First-principles data

| Compound | System | Functional | Remark | Net Ru growth per cycle (100 °C) [atoms/nm²] |
|---|---|---|---|---|
| three-step thermal ALD of Ru on the Ru(0001) surface with sequential RuH2(PF3)4, NH3 and H2 exposures | doses: 10 Pa for 2 s then 100 Pa for 10 s then 100 Pa for 10 s, with 5 s purges | a mean-field microkinetic model on r²SCAN+rVV10//rev-vdW-DF2 (worse than guessing on published processes) | this model missed its lab check; unlimited, CVD-like growth from an endless supply of gas | 0.16 |